Calculated properties

compound & symmetry & system & method & remark & result \\
\hline
Co₂PtNi₈ & C2/m, No. 12 & (1 0 0) surface plane, 18.4 Å thick film & HSEsol & - & D(E) averaged from about 0.2 eV below to about 0.2 eV above E_F 0.239 states/eV per atom; DOS spin polarization near E_F -8.03 %; largest local spin magnetic moment μ_spin 2.343 μB \\
AlVO4 & C2/m & (001) surface, 18.1 Å film & BEEF-vdW & - & electron affinity 5.19 eV \\
GaAl₃N₃P & Cm, No. 8 & - & r2SCAN & - & lattice parameter along the a axis 22.12 Å; length of lattice vector b 3.308 Å; length of lattice vector c 5.716 Å \\
In₅P₄Sb & I4̄m2, No. 119 & - & LDA & - & polycrystalline shear modulus in the Voigt-Reuss-Hill approximation 29.86 GPa; Hill Young's modulus E_H 77.44 GPa; C11 111.8 GPa; C12 29.51 GPa; C13 50.07 GPa \\
Tl₂CuNiF₆ & P4/mmm, No. 123 & Zn replacing Tl, substituted fraction x = 1/6 & PBEsol & not the ground state & lattice parameter along the a axis 3.942 Å; length of lattice vector c 8.847 Å; relative change in mean atomic volume 1.890 % \\
Hf₃NbAl₈ & Cm, No. 8 & Zn replacing Al (site 2 of 4), substituted fraction x = 1/24 & r2SCAN & - & D(E) averaged from about 0.4 eV below to about 0.4 eV above E_F 0.349 states/eV per atom \\
KLiO & Cmce & (001) surface, 6.4 Å film & r2SCAN+D3(BJ)-ATM & - & electron affinity 1.58 eV \\
Ca5Bi2O2 & P4/mmm & - & LDA & - & harmonic mean of the directional hole effective masses 0.161 m0; polycrystalline shear modulus in the Voigt-Reuss-Hill approximation 39.03 GPa; Hill Young's modulus E_H 97.41 GPa; C11 107.7 GPa; C12 62.90 GPa; C13 30.54 GPa \\